First-principles data

We ran r2SCAN+SOC on S5TeZr3 in P3m1 and found that its density of states within about 0.2 eV of the Fermi level is 0.196 states/eV per atom.

We ran r²SCAN on LaN in P63/mmc (on the lattice of YN) and found that its density of states within about 0.2 eV of the Fermi level is 0.199 states/eV per atom and its mean Fermi velocity is 3.596 10⁵ m/s.

We ran HSE on Sr2BaAl in P4mm and found that its density of states within about 0.2 eV of the Fermi level is 0.601 states/eV per atom and its mean Fermi velocity is 3.521 10⁵ m/s.

We ran r2SCAN+SOC on IrMo2Pd5 in Amm2 (+2.25% shear strain between [100] and [001]) and found that its density of states within about 0.2 eV of the Fermi level is 0.725 states/eV per atom, its energy relative to the unstrained cell is 1.754 meV/atom and its shear stress is 1.697 GPa.